First-principles data

We ran r2SCAN molecular dynamics on the recoil ejection of O from the surface of F-covered α-cristobalite SiO$_2$(101) (4.9 F atoms/nm²) (kick 50° from the outward normal at a random open azimuth to the O atom, which has 2 O-Si bonds to the surface and lies 1.42 Å below the highest atom, 1.63 nm² cell at 0 K, one trajectory after a recoil of 14.05 eV) and found that its force on O at 136.83 fs (positive back toward the surface) is 0.00 eV/Å and its force on O at 163.83 fs (positive back toward the surface) is 0.01 eV/Å.